Calculated properties

TaSe₃ (P2₁/m)
functional: r²SCAN+rVV10
remark: without LO-TO splitting
highest optical phonon frequency at Γ: 290 cm-1

BaCuF₆ (R-3m)
functional: r2SCAN meta-GGA
remark: has imaginary modes; without LO-TO splitting
highest optical phonon frequency at Γ: 601 cm-1

K₂Zn₃(SeO₃)₄ (C2/c)
functional: r2SCAN meta-GGA
remark: without LO-TO splitting
highest optical phonon frequency at Γ: 825 cm-1

Ba₇Bi₄O (C2/m)
functional: r²SCAN+rVV10
remark: has imaginary modes; without LO-TO splitting
highest optical phonon frequency at Γ: 402 cm-1

Pt₅InSi (P4/mmm)
functional: r2SCAN meta-GGA
remark: without LO-TO splitting
highest optical phonon frequency at Γ: 366 cm-1

Tb₂Sn₂O₇ (Fd-3m)
functional: r2SCAN meta-GGA
remark: without LO-TO splitting
highest optical phonon frequency at Γ: 744 cm-1

FeSb2Se4 (C2/m)
functional: r²SCAN+rVV10
remark: without LO-TO splitting
highest optical phonon frequency at Γ: 236 cm-1

AlCrTiO6 (P42nm)
functional: r²SCAN+U
remark: has imaginary modes; without LO-TO splitting
highest optical phonon frequency at Γ: 812 cm-1

Nb₄Co₄Si₇ (I4/mmm)
functional: r2SCAN meta-GGA
remark: without LO-TO splitting
highest optical phonon frequency at Γ: 470 cm-1

ordered ZnSe₀.₂₅S₀.₇₅ (R3m)
functional: r2SCAN meta-GGA
remark: without LO-TO splitting
highest optical phonon frequency at Γ: 337 cm-1

SrCuPS₄ (I-4)
functional: r²SCAN+rVV10
remark: without LO-TO splitting
highest optical phonon frequency at Γ: 525 cm-1

ordered InTe₀.₅Se₀.₅ (P-6m2)
functional: r²SCAN+rVV10
remark: without LO-TO splitting
highest optical phonon frequency at Γ: 215 cm-1

BaSiP₂ (C2/c)
functional: r²SCAN+rVV10
remark: without LO-TO splitting
highest optical phonon frequency at Γ: 508 cm-1

FeOsO4 (I41md)
functional: r²SCAN+U
remark: without LO-TO splitting
highest optical phonon frequency at Γ: 763 cm-1

Li₃Y(BO₃)₂ (P2₁/c)
functional: r2SCAN meta-GGA
remark: without LO-TO splitting
highest optical phonon frequency at Γ: 1389 cm-1

AgAl₂O(BO₃)₂ (C2)
functional: r2SCAN meta-GGA
remark: has imaginary modes; without LO-TO splitting
highest optical phonon frequency at Γ: 1324 cm-1

HoAl₃C₃ (P6₃/mmc)
functional: r2SCAN meta-GGA
remark: has imaginary modes; without LO-TO splitting
highest optical phonon frequency at Γ: 849 cm-1

Ta2VO6 (C2/m)
functional: r²SCAN+U
remark: without LO-TO splitting
highest optical phonon frequency at Γ: 846 cm-1

Mn3FeS4 (P-43m)
functional: r2SCAN meta-GGA
remark: has imaginary modes; without LO-TO splitting
highest optical phonon frequency at Γ: 323 cm-1

Li₂PdP₂O₇ (Imma)
functional: r2SCAN meta-GGA
remark: without LO-TO splitting
highest optical phonon frequency at Γ: 1197 cm-1

Ca2ZrMoO6 (P-1)
functional: r²SCAN+U
remark: has imaginary modes; without LO-TO splitting
highest optical phonon frequency at Γ: 794 cm-1

Ni(ClO₄)₂ (R-3)
functional: r²SCAN+rVV10
remark: without LO-TO splitting
highest optical phonon frequency at Γ: 1312 cm-1

La₄N₂Se₃ (C2/m)
functional: r²SCAN+rVV10
remark: without LO-TO splitting
highest optical phonon frequency at Γ: 571 cm-1

cubic perovskite BaPaO₃
functional: r2SCAN meta-GGA
remark: has imaginary modes; without LO-TO splitting
highest optical phonon frequency at Γ: 469 cm-1

Y₂CS (R-3m)
functional: r2SCAN meta-GGA
remark: without LO-TO splitting
highest optical phonon frequency at Γ: 477 cm-1

Ba₅Tm₈Zn₄O₂₁ (I4/m)
functional: r2SCAN meta-GGA
remark: without LO-TO splitting
highest optical phonon frequency at Γ: 613 cm-1

eta-Ti₃Zn₃O
functional: r2SCAN meta-GGA
remark: without LO-TO splitting
highest optical phonon frequency at Γ: 497 cm-1

C₄H₈BNaO₄ (C2/c)
functional: r²SCAN+rVV10
remark: without LO-TO splitting
highest optical phonon frequency at Γ: 3079 cm-1

tetragonal Ca₃Mn₂O₇
functional: r²SCAN+U
remark: has imaginary modes; without LO-TO splitting
highest optical phonon frequency at Γ: 727 cm-1

CaBiO₂(NO₃) (Imm2)
functional: r²SCAN+rVV10
remark: has imaginary modes; without LO-TO splitting
highest optical phonon frequency at Γ: 1455 cm-1

IrB₂ (Pmmn)
functional: r2SCAN meta-GGA
remark: has imaginary modes; without LO-TO splitting
highest optical phonon frequency at Γ: 743 cm-1

EuBi2S4 (Pnma)
functional: r2SCAN meta-GGA
remark: without LO-TO splitting
highest optical phonon frequency at Γ: 292 cm-1